Simulation summary

| Crystal | Space group | Method | Remark | Mean bond length between the Hf site and its 6 nearest neighbours [angstrom] |
|---|---|---|---|---|
| monoclinic Sr2HfSnO6 | C2/m | PBE | - | 2.080 |
| monoclinic HfSSe | Cm | rVV10 | - | 2.637 |
| monoclinic Sn2HfSiO8 | P2 | r2SCAN | - | 2.060 |
| monoclinic HfSn2S3Se3 | Cm | r²SCAN+rVV10 | - | 2.622 |
| NbHfSe2Te2 | P2/m | rev-vdW-DF2 | - | 2.793 |
| monoclinic Li2HfO3 | C2/c | PBE | - | 2.090 |
| monoclinic ordered Zr0.25Hf0.75O2 | P2/m | LDA | - | 2.065 |
| orthorhombic HfSiO4 | Cmmm | LDA | doubtful | 2.037 |